Relaxed structures from a DFT study of an O vacancy near the interface of GeO2 on Ge(111)

They can include metastable forms and reference structures, such as a clean host or a free molecule. Learned potentials proposed many of the starting structures, and made any amorphous part.

A periodic cell (Ge119H4O63, charge -2), relaxed in r2SCAN:
186
Lattice="12.0419 0 0 -2.007 10.4286 0 0.332 0.7601 27.855" pbc="T T T"
Ge 4.239 0.187 0.79
Ge 6.202 3.649 0.753
Ge 2.125 3.562 0.92
Ge 4.118 7.181 0.869
Ge 11.963 0.245 0.983
Ge -0.001 7.102 0.955
Ge 10.129 3.703 1.132
Ge 8.162 0.182 1.156
Ge 8.194 7.239 1.211
Ge 0.08 9.505 1.473
Ge 4.191 2.488 1.644
Ge 2.108 5.962 1.585
Ge 6.116 5.987 1.615
Ge 0.104 2.523 1.832
Ge 8.106 2.527 1.824
Ge 4.106 9.426 1.8
Ge 10.126 5.99 1.983
Ge 8.115 9.498 2.051
Ge 0.076 9.523 4.032
Ge 4.127 2.539 4.129
Ge 2.08 6.001 4.085
Ge 6.104 6.008 4.12
Ge 4.106 9.483 4.235
Ge 0.105 2.546 4.27
Ge 8.095 2.554 4.267
Ge 10.118 5.999 4.393
Ge 8.132 9.502 4.439
Ge 2.059 8.322 4.949
Ge 2.127 1.364 4.992
Ge 6.093 1.373 5.04
Ge 4.093 4.861 4.953
Ge 10.118 1.42 5.1
Ge 0.127 4.854 5.077
Ge 8.06 4.863 5.093
Ge 6.091 8.299 5.07
Ge 10.184 8.345 5.101
Ge 4.077 4.861 7.432
Ge 2.067 8.327 7.449
Ge 2.098 1.379 7.479
Ge 6.102 1.39 7.495
Ge 10.103 1.418 7.538
Ge 0.108 4.849 7.531
Ge 8.06 4.879 7.548
Ge 6.083 8.311 7.525
Ge 10.13 8.343 7.563
Ge 12.11 0.249 8.333
Ge 2.115 3.691 8.349
Ge 6.041 3.705 8.34
Ge 10.092 3.738 8.335
Ge 0.091 7.158 8.344
Ge 4.063 7.152 8.316
Ge 2.093 10.646 8.292
Ge 6.094 10.643 8.321
Ge 8.09 7.19 8.388
Ge 2.108 10.657 10.746
Ge 2.12 3.712 10.832
Ge 6.013 3.708 10.812
Ge 10.067 3.754 10.786
Ge 0.08 7.15 10.79
Ge 4.083 7.145 10.788
Ge 6.102 10.656 10.78
Ge 10.086 10.707 10.789
Ge 8.051 7.198 10.867
Ge 0.077 9.501 11.446
Ge 8.037 2.559 11.538
Ge 0.057 2.624 11.573
Ge 10.085 6.058 11.643
Ge 4.098 9.46 11.555
Ge 4.073 2.486 11.747
Ge 2.089 6.033 11.691
Ge 6.047 5.988 11.736
Ge 8.103 9.524 11.675
Ge 0.077 9.489 13.839
Ge 8.024 2.591 13.964
Ge 0.048 2.692 14.01
Ge 4.134 9.448 13.992
Ge 10.046 6.061 14.093
Ge 6.012 5.944 14.244
Ge 2.071 6.074 14.173
Ge 8.104 9.563 14.154
Ge 4.039 2.421 14.27
Ge 10.058 1.543 14.712
Ge 1.878 1.29 14.773
Ge 10.171 8.399 14.786
Ge 2.061 8.47 14.819
Ge 6.16 1.258 14.884
Ge 8.086 4.839 14.88
Ge 0.023 4.998 14.936
Ge 6.121 8.311 14.902
Ge 3.951 4.727 15.079
O 1.255 1.031 16.45
O 9.882 2.11 16.409
H 8.265 4.741 16.39
O 10.644 8.528 16.534
O 6.495 0.6 16.55
O 1.885 8.948 16.565
O 6.335 8.381 16.7
O 3.742 4.373 16.834
Ge 0.231 5.38 17.375
O 3.893 7.205 17.389
Ge -1.299 10.063 17.359
O 6.539 3.029 17.726
O 6.264 5.734 17.736
Ge 5.563 7.332 17.854
Ge 2.369 7.921 17.895
O 9.087 10.35 17.886
Ge 10.139 1.383 17.956
O 1.099 3.953 18.005
Ge 6.917 1.352 18.058
O 10.691 5.661 18.083
O 1.204 6.664 18.098
Ge 2.822 3.844 18.201
O 3.217 2.168 18.535
O 8.551 1.076 18.618
Ge 6.788 4.414 18.74
O -0.151 9.938 18.675
O 11.027 2.571 18.874
O 8.475 4.458 19.14
O 8.617 7.305 19.207
O 5.986 0.786 19.401
Ge 9.546 5.818 19.362
O 2.647 8.659 19.448
O 5.81 7.909 19.482
Ge 2.574 0.872 19.557
O 3.322 4.843 19.566
Ge 2.731 10.268 20.162
O 6.011 4.195 20.289
Ge 7.391 7.982 20.256
Ge 11.849 2.47 20.405
O 7.71 9.683 20.401
O 1.229 1.464 20.515
O 0.342 4.043 20.915
Ge 4.409 4.532 20.878
O 10.14 5.806 20.989
O 10.585 1.888 21.468
O 0.682 6.685 21.681
O 7.273 6.979 21.7
O 3.897 3.151 21.831
Ge -0.446 5.322 21.822
O 3.363 10.106 21.791
Ge 7.95 10.721 21.774
O 4.506 5.965 21.861
O 0.416 9.497 22.546
O 9.264 9.896 22.59
O 6.425 10.884 22.596
Ge 5.874 6.651 22.709
Ge 0.967 7.859 22.923
H 11.273 4.931 23.241
O 5.362 8.235 23.234
Ge 3.868 9.137 23.154
O 2.087 1.76 23.419
O 2.645 7.899 23.376
Ge 3.389 2.924 23.482
H 6.564 11.063 23.537
O 6.324 5.482 23.962
Ge 0.133 10.528 23.951
O 2.771 4.416 24.152
O -0.054 7.444 24.287
Ge 9.237 9.715 24.306
O 4.697 2.359 24.506
O 8.806 8.056 24.532
O 4.101 10.259 24.486
O -1.247 10.147 24.919
O 8.054 10.832 24.936
O 1.398 10.285 25.132
Ge 4.883 0.783 25.291
O 9.967 3.046 25.734
Ge 6.161 5.483 25.723
Ge 2.919 5.026 25.788
O -0.17 5.067 25.811
Ge 0.397 6.718 25.801
O 9.195 5.709 25.889
O 2.125 6.572 25.932
Ge 8.501 7.29 26.055
O 4.506 5.558 26.215
O 6.781 7.035 26.249
Ge 10.158 1.422 26.36
Ge 10.349 4.551 26.566
O 6.815 4.247 26.792
O 5.251 1.015 26.954
O 2.39 3.895 26.997
O 11.713 1.279 27.145
O -0.19 7.72 27.078
O 8.74 0.914 27.231
H 4.438 8.11 27.207
O 8.942 8.37 27.333

A periodic cell (Ge119H4O63, charge -1, net moment 1 μB), relaxed in r2SCAN:
186
Lattice="12.0419 0 0 -2.007 10.4286 0 0.332 0.7601 27.855" pbc="T T T"
Ge 4.217 0.2 0.809
Ge 6.184 3.671 0.769
Ge 2.103 3.588 0.934
Ge 4.102 7.202 0.872
Ge 11.937 0.269 0.985
Ge -0.02 7.122 0.956
Ge 10.11 3.726 1.135
Ge 8.145 0.203 1.163
Ge 8.175 7.257 1.216
Ge 0.047 9.526 1.476
Ge 4.167 2.51 1.645
Ge 2.088 5.988 1.589
Ge 6.096 6.008 1.617
Ge 0.08 2.546 1.836
Ge 8.091 2.549 1.828
Ge 4.092 9.446 1.807
Ge 10.107 6.009 1.986
Ge 8.094 9.514 2.056
Ge 0.072 9.522 4.045
Ge 4.125 2.537 4.134
Ge 2.074 6.006 4.092
Ge 6.099 6.008 4.123
Ge 4.1 9.489 4.245
Ge 0.095 2.549 4.273
Ge 8.089 2.564 4.273
Ge 10.115 6.007 4.396
Ge 8.12 9.505 4.443
Ge 2.116 1.37 4.994
Ge 6.09 1.379 5.05
Ge 4.084 4.86 4.954
Ge 2.054 8.325 4.959
Ge 10.108 1.425 5.104
Ge 0.119 4.858 5.08
Ge 8.055 4.872 5.099
Ge 6.08 8.296 5.073
Ge 10.169 8.352 5.106
Ge 4.079 4.856 7.431
Ge 2.102 1.377 7.479
Ge 6.103 1.392 7.502
Ge 10.104 1.418 7.54
Ge 0.108 4.847 7.531
Ge 2.071 8.326 7.455
Ge 6.082 8.309 7.526
Ge 8.063 4.878 7.553
Ge 10.134 8.344 7.567
Ge 12.111 0.251 8.331
Ge 2.115 3.689 8.345
Ge 6.042 3.706 8.344
Ge 10.093 3.738 8.335
Ge 4.064 7.147 8.314
Ge 0.093 7.156 8.343
Ge 2.096 10.646 8.293
Ge 6.094 10.641 8.318
Ge 8.089 7.19 8.387
Ge 2.118 10.652 10.745
Ge 2.127 3.703 10.827
Ge 6.023 3.703 10.812
Ge 10.076 3.745 10.783
Ge 0.089 7.144 10.786
Ge 4.089 7.136 10.785
Ge 6.109 10.647 10.774
Ge 10.098 10.7 10.785
Ge 8.064 7.19 10.866
Ge 0.087 9.496 11.442
Ge 8.045 2.55 11.531
Ge 0.063 2.616 11.569
Ge 10.095 6.049 11.64
Ge 4.106 9.453 11.553
Ge 4.078 2.481 11.744
Ge 2.094 6.022 11.687
Ge 6.052 5.986 11.733
Ge 8.11 9.52 11.67
Ge 0.094 9.472 13.833
Ge 8.044 2.572 13.955
Ge 0.069 2.672 14.008
Ge 4.152 9.428 13.992
Ge 10.067 6.042 14.093
Ge 6.036 5.928 14.244
Ge 2.083 6.055 14.172
Ge 8.125 9.545 14.153
Ge 4.063 2.401 14.271
Ge 10.076 1.525 14.704
Ge 1.9 1.272 14.769
Ge 10.19 8.381 14.782
Ge 2.076 8.452 14.812
Ge 6.182 1.24 14.882
Ge 8.105 4.818 14.873
Ge 0.037 4.973 14.939
Ge 6.141 8.295 14.903
Ge 3.968 4.712 15.066
O 1.271 1.017 16.438
O 9.891 2.094 16.394
H 8.287 4.711 16.381
O 6.525 0.591 16.541
O 10.667 8.515 16.523
O 1.898 8.932 16.55
O 6.363 8.364 16.693
O 3.764 4.377 16.817
Ge 0.247 5.354 17.378
O 3.916 7.21 17.369
Ge -1.285 10.051 17.351
O 6.531 3.014 17.732
O 6.276 5.718 17.726
Ge 10.155 1.371 17.945
Ge 5.583 7.319 17.851
Ge 2.387 7.908 17.884
O 9.094 10.333 17.853
O 1.131 3.933 17.991
Ge 6.933 1.342 18.058
O 10.713 5.65 18.084
O 1.229 6.643 18.066
Ge 2.855 3.832 18.19
O 3.247 2.155 18.51
O 8.57 1.075 18.614
Ge 6.798 4.402 18.74
O -0.14 9.932 18.667
O 11.062 2.556 18.846
O 8.492 4.434 19.109
O 8.619 7.278 19.207
O 6.011 0.749 19.393
Ge 9.556 5.796 19.359
O 2.648 8.642 19.44
Ge 2.594 0.868 19.543
O 5.825 7.897 19.478
O 3.355 4.83 19.553
Ge 2.741 10.251 20.154
O 6.034 4.202 20.298
Ge 7.404 7.971 20.258
Ge 11.87 2.469 20.387
O 7.738 9.671 20.382
O 1.258 1.474 20.502
O 0.353 4.048 20.892
Ge 4.428 4.533 20.883
O 10.136 5.776 20.99
O 10.598 1.887 21.439
O 0.666 6.691 21.681
O 7.273 6.994 21.72
O 3.91 3.161 21.847
Ge -0.441 5.311 21.817
O 3.356 10.095 21.79
Ge 7.955 10.723 21.75
O 4.511 5.971 21.859
O 0.398 9.504 22.549
O 9.26 9.909 22.591
O 6.424 10.883 22.559
Ge 5.868 6.664 22.719
Ge 0.946 7.865 22.924
H 11.29 4.906 23.236
Ge 3.849 9.137 23.165
O 5.343 8.239 23.256
O 2.081 1.77 23.419
O 2.623 7.902 23.387
H 8.559 0.663 23.496
Ge 3.384 2.933 23.492
O 6.308 5.499 23.983
Ge 0.112 10.538 23.951
O 2.761 4.423 24.168
O -0.076 7.451 24.289
Ge 9.216 9.737 24.306
O 4.677 2.366 24.537
O 8.772 8.083 24.541
O 4.074 10.266 24.495
O -1.269 10.165 24.924
O 8.034 10.86 24.934
O 1.369 10.287 25.141
Ge 4.853 0.782 25.302
Ge 6.14 5.504 25.74
O 9.933 3.068 25.753
Ge 2.902 5.04 25.799
O -0.188 5.084 25.831
Ge 0.382 6.736 25.804
O 9.172 5.734 25.902
O 2.108 6.586 25.945
Ge 8.476 7.315 26.062
O 4.489 5.56 26.247
O 6.759 7.053 26.276
Ge 10.134 1.44 26.361
Ge 10.326 4.576 26.571
O 6.798 4.271 26.818
O 5.207 1 26.975
O 2.362 3.922 27.02
O -0.204 7.74 27.084
O 8.722 0.922 27.243
O 11.688 1.302 27.153
H 4.417 8.132 27.211
O 8.924 8.389 27.344

A periodic cell (Ge119H4O63, charge +1, net moment 1 μB), relaxed in r2SCAN:
186
Lattice="12.0419 0 0 -2.007 10.4286 0 0.332 0.7601 27.855" pbc="T T T"
Ge 4.258 0.204 0.794
Ge 6.228 3.664 0.813
Ge 4.144 7.21 0.857
Ge 11.984 0.289 0.992
Ge 2.126 3.616 0.966
Ge 0.021 7.152 0.952
Ge 10.149 3.751 1.107
Ge 8.196 0.232 1.163
Ge 8.21 7.264 1.168
Ge 0.08 9.549 1.482
Ge 4.192 2.517 1.635
Ge 2.122 6.019 1.591
Ge 6.135 6.018 1.601
Ge 0.101 2.567 1.841
Ge 8.144 2.569 1.843
Ge 4.141 9.461 1.782
Ge 10.14 6.031 1.956
Ge 8.134 9.515 2.032
Ge 4.158 2.527 4.126
Ge 2.109 6.018 4.09
Ge 6.135 6.008 4.107
Ge 0.11 9.524 4.054
Ge 4.132 9.494 4.229
Ge 0.116 2.555 4.274
Ge 8.131 2.577 4.283
Ge 10.148 6.018 4.37
Ge 8.144 9.503 4.423
Ge 4.112 4.858 4.931
Ge 2.136 1.38 4.99
Ge 6.125 1.385 5.041
Ge 2.086 8.334 4.96
Ge 10.134 1.423 5.103
Ge 0.145 4.87 5.065
Ge 8.089 4.889 5.09
Ge 6.103 8.293 5.057
Ge 10.189 8.36 5.094
Ge 4.104 4.855 7.403
Ge 2.092 8.331 7.45
Ge 2.123 1.381 7.471
Ge 6.125 1.395 7.493
Ge 10.127 1.421 7.535
Ge 0.131 4.858 7.51
Ge 8.09 4.885 7.541
Ge 6.101 8.31 7.51
Ge 10.157 8.349 7.556
Ge 12.131 0.255 8.319
Ge 2.135 3.698 8.316
Ge 6.065 3.712 8.314
Ge 10.121 3.748 8.31
Ge 4.082 7.143 8.288
Ge 0.11 7.161 8.333
Ge 6.116 10.641 8.298
Ge 2.114 10.652 8.279
Ge 8.106 7.196 8.37
Ge 2.128 10.655 10.73
Ge 2.142 3.707 10.793
Ge 6.042 3.706 10.775
Ge 10.105 3.757 10.754
Ge 0.095 7.15 10.779
Ge 4.09 7.13 10.758
Ge 6.122 10.646 10.751
Ge 10.112 10.697 10.771
Ge 8.08 7.189 10.851
Ge 0.096 9.501 11.438
Ge 0.081 2.617 11.538
Ge 8.07 2.562 11.471
Ge 4.113 9.448 11.518
Ge 10.101 6.055 11.644
Ge 4.09 2.491 11.705
Ge 2.094 6.017 11.674
Ge 6.051 5.99 11.696
Ge 8.114 9.52 11.656
Ge 0.091 9.476 13.831
Ge 8.074 2.591 13.883
Ge 0.093 2.655 13.976
Ge 4.151 9.421 13.956
Ge 10.062 6.052 14.111
Ge 4.078 2.404 14.232
Ge 6.02 5.912 14.211
Ge 2.065 6.045 14.174
Ge 8.132 9.536 14.151
Ge 10.087 1.522 14.649
Ge 1.928 1.277 14.763
Ge 6.213 1.264 14.768
Ge 10.198 8.398 14.816
Ge 2.074 8.45 14.784
Ge 8.088 4.816 14.856
Ge 0.016 4.945 14.934
Ge 6.133 8.278 14.862
Ge 3.937 4.696 15.061
O 9.936 2.125 16.331
O 6.676 0.661 16.411
O 1.334 1.062 16.448
H 8.199 4.678 16.374
O 1.913 8.938 16.534
O 10.654 8.578 16.558
O 6.325 8.27 16.686
O 3.713 4.31 16.806
O 3.828 7.114 17.279
Ge 0.14 5.335 17.383
Ge -1.212 10.109 17.389
Ge 5.479 7.229 17.77
Ge 2.306 7.844 17.831
Ge 10.217 1.468 17.902
O 6.464 2.95 17.925
Ge 7.032 1.302 17.973
O 6.181 5.679 17.986
O 10.559 5.715 17.993
O 1.057 6.695 18.043
O 9.203 10.466 17.969
O 1.091 3.995 18.078
Ge 2.823 3.855 18.231
O 8.647 1.062 18.554
O 3.189 2.192 18.641
O -0.063 9.956 18.701
O 10.902 2.776 18.818
Ge 6.753 4.327 18.942
O 8.34 7.319 19.14
O 4.107 10.801 19.145
O 8.445 4.481 19.254
Ge 9.447 5.914 19.307
O 5.574 8.107 19.416
O 2.694 8.455 19.436
O 3.4 4.9 19.542
Ge 2.44 0.944 19.678
Ge 4.146 9.27 19.922
Ge 7.278 8.023 20.319
O 0.93 1.486 20.41
Ge 11.649 2.598 20.385
O 5.979 4.116 20.482
O 7.461 9.719 20.483
O 0.142 4.151 20.938
O 10.111 6.139 20.884
Ge 4.344 4.522 20.954
O 10.344 1.965 21.377
O 4.311 9.506 21.599
O 0.676 6.754 21.665
O 7.111 6.968 21.685
Ge -0.572 5.503 21.797
Ge 7.861 10.789 21.825
O 3.713 3.178 21.867
O 4.483 5.969 21.929
O 0.458 9.589 22.533
O 9.231 9.987 22.563
O 6.414 10.855 22.783
Ge 5.863 6.52 22.86
Ge 0.991 7.942 22.883
H 11.037 5.164 23.199
O 2.675 7.96 23.293
Ge 4.07 8.995 23.265
O 1.988 1.782 23.513
Ge 3.294 2.938 23.544
H 8.637 0.687 23.692
O 5.395 7.959 23.726
O 6.386 5.295 24.01
Ge 0.097 10.534 23.981
O 2.74 4.451 24.209
O 0.009 7.525 24.275
Ge 9.198 9.728 24.281
O 4.068 10.332 24.378
O 4.633 2.352 24.521
O 8.716 8.077 24.478
O -1.278 10.075 24.916
O 8.067 10.868 24.961
O 1.363 10.266 25.159
Ge 4.84 0.77 25.279
O 10.061 3.09 25.723
Ge 2.916 5.065 25.836
O -0.115 5.162 25.816
Ge 6.192 5.398 25.774
O 9.231 5.731 25.834
Ge 0.462 6.812 25.793
O 2.192 6.65 25.944
Ge 8.491 7.29 26.011
O 4.54 5.463 26.277
O 6.793 6.968 26.264
Ge 10.211 1.472 26.369
Ge 10.405 4.612 26.536
O 5.231 0.956 26.949
O 6.867 4.207 26.876
O 2.33 3.973 27.058
O -0.134 7.809 27.074
O 8.779 1.003 27.246
O 11.764 1.294 27.151
H 4.455 8.122 27.195
O 8.938 8.373 27.289

A periodic cell (Ge119H4O63, charge +2), relaxed in r2SCAN:
186
Lattice="12.0419 0 0 -2.007 10.4286 0 0.332 0.7601 27.855" pbc="T T T"
Ge 4.258 0.204 0.776
Ge 6.228 3.659 0.802
Ge 4.146 7.208 0.845
Ge 0.019 7.149 0.944
Ge 11.98 0.291 0.981
Ge 2.127 3.614 0.956
Ge 10.148 3.75 1.093
Ge 8.197 0.233 1.152
Ge 8.211 7.263 1.159
Ge 0.085 9.546 1.473
Ge 4.198 2.512 1.63
Ge 2.129 6.016 1.584
Ge 6.141 6.012 1.595
Ge 0.105 2.567 1.835
Ge 8.153 2.569 1.841
Ge 4.147 9.457 1.773
Ge 10.145 6.023 1.952
Ge 8.14 9.511 2.027
Ge 0.109 9.524 4.041
Ge 4.157 2.526 4.116
Ge 2.11 6.018 4.08
Ge 6.135 6.007 4.098
Ge 4.131 9.494 4.216
Ge 0.114 2.555 4.263
Ge 8.129 2.579 4.276
Ge 10.145 6.019 4.363
Ge 8.143 9.505 4.415
Ge 4.121 4.854 4.933
Ge 2.143 1.377 4.987
Ge 6.133 1.382 5.04
Ge 2.092 8.332 4.958
Ge 10.142 1.423 5.104
Ge 0.153 4.868 5.059
Ge 8.095 4.887 5.096
Ge 6.111 8.289 5.056
Ge 10.198 8.358 5.09
Ge 4.103 4.855 7.402
Ge 2.09 8.332 7.444
Ge 2.12 1.381 7.464
Ge 6.123 1.396 7.488
Ge 10.126 1.424 7.533
Ge 0.128 4.86 7.502
Ge 8.087 4.888 7.544
Ge 6.1 8.311 7.505
Ge 10.153 8.354 7.55
Ge 0.096 0.254 8.324
Ge 2.141 3.695 8.315
Ge 6.073 3.71 8.326
Ge 10.129 3.748 8.32
Ge 4.088 7.143 8.293
Ge 0.116 7.159 8.333
Ge 6.123 10.641 8.302
Ge 2.12 10.651 8.282
Ge 8.113 7.197 8.378
Ge 2.124 10.658 10.73
Ge 2.139 3.711 10.788
Ge 6.037 3.709 10.785
Ge 10.103 3.764 10.762
Ge 4.087 7.13 10.758
Ge 0.087 7.154 10.776
Ge 6.119 10.648 10.751
Ge 10.106 10.704 10.774
Ge 8.079 7.194 10.855
Ge 0.1 9.501 11.447
Ge 8.08 2.562 11.489
Ge 4.12 9.447 11.529
Ge 0.091 2.618 11.552
Ge 4.094 2.489 11.719
Ge 2.097 6.017 11.678
Ge 6.059 5.992 11.711
Ge 10.107 6.058 11.662
Ge 8.12 9.522 11.67
Ge 0.083 9.48 13.837
Ge 8.073 2.599 13.898
Ge 0.091 2.669 13.986
Ge 4.149 9.421 13.962
Ge 10.068 6.058 14.126
Ge 4.071 2.409 14.241
Ge 6.018 5.916 14.219
Ge 2.056 6.053 14.168
Ge 8.13 9.544 14.157
Ge 10.098 1.526 14.672
Ge 1.929 1.273 14.784
Ge 6.222 1.261 14.783
Ge 10.202 8.404 14.844
Ge 2.075 8.452 14.793
Ge 8.098 4.823 14.87
Ge 6.142 8.28 14.881
Ge 0.028 4.946 14.962
Ge 3.935 4.703 15.071
O 9.932 2.131 16.341
O 6.668 0.66 16.418
O 1.29 1.073 16.439
H 8.196 4.684 16.386
O 1.894 8.943 16.526
O 10.63 8.599 16.573
O 6.338 8.271 16.691
O 3.629 4.368 16.795
O 3.83 7.168 17.253
Ge 0.14 5.329 17.41
Ge -1.209 10.125 17.43
Ge 5.473 7.237 17.777
Ge 2.298 7.859 17.835
Ge 10.212 1.485 17.925
O 6.43 2.945 17.918
O 6.148 5.669 17.946
Ge 7.017 1.305 17.987
O 10.554 5.729 17.977
O 1.058 6.7 18.029
O 9.195 10.482 17.98
O 1.073 3.993 18.111
Ge 2.81 3.834 18.247
O 8.634 1.071 18.555
O 3.198 2.177 18.602
O -0.012 9.946 18.678
O 10.873 2.806 18.834
Ge 6.733 4.332 18.922
O 8.324 7.297 19.142
O 4.096 10.79 19.145
O 8.433 4.469 19.19
Ge 9.438 5.895 19.297
O 5.572 8.103 19.419
O 2.69 8.441 19.446
O 3.4 4.901 19.536
Ge 2.526 0.908 19.734
Ge 4.137 9.264 19.932
O 0.92 1.453 20.308
Ge 7.281 8.024 20.323
Ge 11.675 2.591 20.379
O 5.984 4.148 20.476
O 7.47 9.72 20.465
O 10.1 6.085 20.876
O 0.177 4.135 20.957
Ge 4.343 4.534 20.951
O 10.367 1.965 21.381
O 4.323 9.486 21.606
O 0.657 6.755 21.658
O 7.113 6.987 21.703
Ge -0.568 5.482 21.794
Ge 7.87 10.791 21.809
O 3.722 3.188 21.867
O 4.481 5.979 21.93
O 0.443 9.585 22.539
O 9.231 9.973 22.55
O 6.418 10.849 22.76
Ge 5.859 6.527 22.864
Ge 0.977 7.939 22.877
H 11.036 5.155 23.197
O 2.658 7.96 23.3
Ge 4.059 8.986 23.271
O 1.987 1.786 23.51
Ge 3.294 2.941 23.538
H 8.625 0.714 23.661
O 5.378 7.948 23.752
O 6.386 5.299 24.014
Ge 0.091 10.538 23.981
O 2.744 4.455 24.21
O 0.005 7.514 24.277
Ge 9.197 9.724 24.266
O 4.062 10.331 24.377
O 4.629 2.36 24.526
O 8.709 8.075 24.475
O -1.286 10.077 24.915
O 8.064 10.861 24.954
O 1.352 10.277 25.169
Ge 4.834 0.773 25.269
O 10.059 3.086 25.72
Ge 2.925 5.062 25.834
O -0.101 5.154 25.829
Ge 6.193 5.397 25.773
O 9.238 5.73 25.834
Ge 0.471 6.807 25.788
O 2.2 6.645 25.964
Ge 8.494 7.289 26.005
O 4.546 5.45 26.298
O 6.8 6.958 26.286
Ge 10.216 1.465 26.352
Ge 10.41 4.608 26.522
O 5.234 0.957 26.944
O 6.875 4.203 26.875
O 11.767 1.297 27.147
O 2.337 3.966 27.057
O -0.13 7.802 27.073
O 8.791 0.995 27.245
H 4.466 8.114 27.183
O 8.949 8.366 27.289

A periodic cell (Ge119H4O63, charge +2), relaxed in r2SCAN:
186
Lattice="12.0419 0 0 -2.007 10.4286 0 0.332 0.7601 27.855" pbc="T T T"
Ge 4.19 0.215 0.804
Ge 6.166 3.684 0.763
Ge 4.086 7.22 0.849
Ge 2.082 3.61 0.925
Ge -0.044 7.137 0.94
Ge 11.902 0.296 0.967
Ge 10.089 3.747 1.107
Ge 8.126 0.226 1.15
Ge 8.158 7.274 1.199
Ge 0.018 9.54 1.466
Ge 4.154 2.526 1.639
Ge 2.079 6.009 1.577
Ge 6.086 6.022 1.603
Ge 0.061 2.568 1.822
Ge 8.087 2.571 1.824
Ge 4.085 9.458 1.797
Ge 10.095 6.016 1.976
Ge 8.079 9.523 2.049
Ge 0.065 9.518 4.036
Ge 4.12 2.533 4.122
Ge 2.07 6.011 4.079
Ge 6.091 6.007 4.107
Ge 4.091 9.492 4.233
Ge 0.08 2.551 4.253
Ge 8.082 2.576 4.265
Ge 10.106 6.014 4.381
Ge 8.104 9.512 4.431
Ge 2.111 1.372 4.987
Ge 4.085 4.855 4.954
Ge 2.054 8.325 4.963
Ge 6.097 1.382 5.051
Ge 10.106 1.429 5.106
Ge 0.121 4.858 5.069
Ge 8.056 4.88 5.106
Ge 6.078 8.288 5.071
Ge 10.163 8.355 5.101
Ge 4.079 4.851 7.424
Ge 2.069 8.322 7.449
Ge 2.098 1.373 7.464
Ge 6.1 1.394 7.497
Ge 10.101 1.422 7.536
Ge 0.102 4.846 7.513
Ge 6.078 8.308 7.518
Ge 8.059 4.879 7.556
Ge 10.131 8.349 7.559
Ge 12.119 0.25 8.332
Ge 2.121 3.683 8.332
Ge 10.104 3.735 8.34
Ge 0.099 7.148 8.336
Ge 4.073 7.141 8.316
Ge 2.104 10.643 8.289
Ge 6.103 10.638 8.317
Ge 6.053 3.702 8.356
Ge 8.095 7.19 8.389
Ge 2.121 10.646 10.734
Ge 2.127 3.696 10.805
Ge 6.025 3.7 10.818
Ge 10.08 3.741 10.783
Ge 0.09 7.137 10.774
Ge 4.089 7.124 10.78
Ge 6.109 10.64 10.766
Ge 10.099 10.698 10.781
Ge 8.072 7.184 10.863
Ge 0.103 9.483 11.447
Ge 8.065 2.538 11.552
Ge 0.081 2.606 11.585
Ge 4.12 9.442 11.568
Ge 4.089 2.468 11.748
Ge 2.106 6.005 11.691
Ge 10.114 6.039 11.655
Ge 8.122 9.513 11.681
Ge 6.068 5.984 11.75
Ge 0.105 9.454 13.829
Ge 8.058 2.562 13.971
Ge 0.086 2.674 14.021
Ge 4.164 9.403 14
Ge 10.089 6.019 14.103
Ge 2.087 6.034 14.173
Ge 8.142 9.532 14.158
Ge 4.079 2.381 14.269
Ge 6.056 5.909 14.258
Ge 10.111 1.506 14.73
Ge 1.927 1.241 14.789
Ge 2.097 8.426 14.831
Ge 10.224 8.356 14.805
Ge 6.221 1.211 14.911
Ge 8.141 4.799 14.903
Ge 6.175 8.275 14.933
Ge 0.065 4.954 14.988
Ge 3.993 4.691 15.08
O 1.275 0.997 16.428
O 9.886 2.078 16.395
H 8.316 4.695 16.409
O -1.344 8.502 16.525
O 1.897 8.915 16.545
O 6.534 0.58 16.558
O 6.388 8.351 16.701
O 3.765 4.373 16.806
O 3.935 7.235 17.338
Ge 0.262 5.34 17.428
Ge -1.285 10.039 17.37
O 6.524 3.007 17.725
O 6.268 5.702 17.704
O 9.072 10.301 17.78
Ge 5.594 7.306 17.868
Ge 2.408 7.906 17.897
Ge 10.157 1.35 17.957
O 1.159 3.916 17.98
Ge 6.932 1.344 18.085
O 10.721 5.652 18.082
O 1.252 6.638 18.058
Ge 2.882 3.815 18.207
O 3.257 2.133 18.493
O 8.572 1.072 18.62
Ge 6.803 4.397 18.737
O -0.144 9.935 18.678
O 11.115 2.514 18.816
O 8.508 4.418 19.05
O 8.604 7.255 19.196
O 6.007 0.749 19.407
Ge 9.552 5.784 19.362
O 2.66 8.642 19.443
O 3.398 4.828 19.542
O 5.83 7.89 19.485
Ge 2.603 0.867 19.561
Ge 2.746 10.246 20.177
O 6.059 4.209 20.302
Ge 7.415 7.974 20.264
O 7.767 9.673 20.348
Ge 11.882 2.472 20.388
O 1.278 1.49 20.516
O 0.346 4.069 20.846
Ge 4.452 4.537 20.897
O 10.118 5.758 20.992
O 10.589 1.899 21.414
O 0.641 6.71 21.669
O 7.279 7.026 21.74
Ge 7.947 10.732 21.72
Ge -0.443 5.312 21.808
O 3.352 10.089 21.808
O 3.917 3.169 21.855
O 4.526 5.979 21.863
O 6.402 10.871 22.503
O 0.387 9.52 22.557
O 9.249 9.925 22.574
Ge 5.872 6.683 22.731
Ge 0.928 7.876 22.917
H 11.309 4.887 23.224
Ge 3.833 9.129 23.188
O 5.328 8.237 23.301
H 8.509 0.712 23.426
O 2.071 1.786 23.43
O 2.599 7.901 23.401
Ge 3.38 2.941 23.498
O 6.309 5.518 24.004
Ge 0.089 10.552 23.957
O 2.766 4.439 24.175
O -0.091 7.451 24.288
Ge 9.192 9.753 24.285
O 8.73 8.103 24.533
O 4.048 10.262 24.521
O 4.661 2.378 24.562
O -1.298 10.174 24.922
O 8.008 10.873 24.919
O 1.331 10.303 25.168
Ge 4.822 0.785 25.304
O 9.899 3.083 25.757
Ge 2.902 5.053 25.8
Ge 6.13 5.519 25.75
Ge 0.383 6.747 25.795
O -0.184 5.093 25.853
O 9.161 5.756 25.902
O 2.107 6.596 25.98
Ge 8.459 7.336 26.051
Ge 10.112 1.45 26.336
O 4.487 5.547 26.295
O 6.753 7.055 26.325
Ge 10.313 4.594 26.544
O 6.797 4.284 26.837
O 5.17 1.002 26.991
O 2.35 3.939 27.033
O 11.662 1.322 27.15
O -0.212 7.748 27.083
O 8.715 0.923 27.247
H 4.408 8.149 27.191
O 8.925 8.397 27.347
